MeOH adsorbed on amorphous InGaZnO4 with 6.9 OH per nm², not dissociated, surface concentration 0.86E14 cm-2 by ωB97M-V//r2SCAN+rVV10 (remark: not checked against measurements; one small patch, and a learned potential made the glass; the surface is metastable, as it has a lower form; at best metastable, as a reacted form is lower in r2SCAN+rVV10) => adsorption energy (negative if bound) -0.97 eV
atomic F adsorbed on Si-terminated TaSi2(10-12) by optB88-vdW//rev-vdW-DF2 (remark: the same calculation in rev-vdW-DF2 missed its lab check) => adsorption energy (negative if bound) -5.09 eV, formation energy (against HF(g) and H2(g)) -1.29 eV
atomic H adsorbed on bare AlN(10-10), coverage 1.08 per nm² by rev-vdW-DF2//r2SCAN+rVV10 (remark: not checked against measurements) => adsorption energy (negative if bound) -2.62 eV, adsorption energy (against half a free H2 molecule) -0.19 eV
isobutene adsorbed on hydroxylated α-Al2O3(0001), with 15.3 bridging OH per nm², not dissociated, surface concentration 0.73E14 cm-2 by ωB97M-V//r2SCAN+rVV10 (remark: not checked against measurements) => adsorption energy (negative if bound) -0.54 eV